First-principles data

Crystal & Symmetry & Case & Functional & Remark & Lowest principal value of the defect elastic dipole, q = +1, Fermi energy at the valence-band maximum (expansion positive) [eV] & Middle principal elastic dipole moment at charge +1, Fermi level at VBM (sign convention: positive expands the crystal) [eV] & Largest principal value of the elastic dipole tensor in charge state +1 with the Fermi level at the VBM (positive for lattice expansion) [eV] \\
\hline
4H-SiC & P63mc & Mg on Si's site next to interstitial F, in its lowest form at each charge & DD-r2SCAN & the spin is unsure; not checked against measurements & 18.9 & 19.6 & 27.4 \\